According to r²SCAN+rVV10 on r²SCAN geometries, cleavage along a (100) plane doped with Ca at Mo sites in cubic Mo (Im-3m) (Γ_Ca = 2.52 nm⁻² (1 per 4 primitive 2D cells), cell charge q = 0, cleaved between atomic planes spaced by 1.58 Å) (remark: the same calculation in r2SCAN missed its lab check; r2SCAN probably overstates the clean faces' magnetism) has a change in the relaxed work of separation per Ca atom (its segregation energy from the crystal to the new surface, negative if it embrittles) of -4.70 eV and a relative change in the relaxed work of separation (from the pure crystal's) of -25.3 %.